First-principles data

Q: What does r2SCAN (VASP) give for one In atom replacing Si at a (6,2) stacking fault (double Shockley type) on the (0001) plane of SiC in P63mc (4H, Zhdanov sequence towards the Si face, q = -1)?
A: The net atomic charge of In from Bader analysis, site nearest the fault plane is 1.2 e, the distance from In on the site closest to the fault plane to its nearest C neighbor is 2.120 Å, the In off-site displacement (site nearest the fault plane) is 0.00 Å, the Bader charge of In far from the fault is 1.2 e, the distance from In to its nearest C neighbor in the bulk-like region far from the fault is 2.122 Å and the off-center displacement of In far from the fault is 0.01 Å.

Task: estimate the DD-RSH-CAM result for the aluminum interstitial in monoclinic ZrO2 in P21/c (remark: a lower state may be missing; a further charge may be stable; this method missed its lab check).
Answer: most positive thermodynamically stable charge state 3 e and minimum stable charge state 0.00 e

Task: estimate the ωB97M-V//r2SCAN+rVV10 result for the reaction O-H* + Ru(dmpd)2 → O-Ru(dmpd)* + Hdmpd (Ru(dmpd)2 = bis(2,4-dimethylpentadienyl)ruthenium) at a full inhibitor layer of bis(dimethylamino)dimethylsilane (bound by SiMe2(NMe2)2 + H* → SiC4H12N* + C2H7N; 2.1 per nm²) on amorphous SiO2 surface with an OH density of 4.1 nm⁻² (1.45 nm² surface unit cell) (remark: not checked against measurements; one patch of a glass that a learned potential made; the separated products may be too high; the slab has a lower form).
Answer: overall reaction energy, separated reactants to separated products 1.46 eV

Task: estimate the RPBE ΔSCF on r2SCAN+rVV10 geometries result for an O atom (bonded to C and Si) of intact adsorbed Si(OEt)4 on pristine RuAl (110) facet (areal coverage of 1.00 per square nanometer) (remark: not checked against measurements; at best metastable, as a reacted form is lower).
Answer: core-level O 1s binding-energy shift (relative to O bonded to C and Si in gaseous Si(OEt)4, after adding the adsorbate-free surface's work function) -1.13 eV